DFT results

Compound & Symmetry & Theory & Cell volume per atom [Å³/atom] \\
\hline
monoclinic MoTa$_2$Ti$_2$ZrO$_{14}$ & P2$_1$/m & r2SCAN+rVV10 & 12.8 \\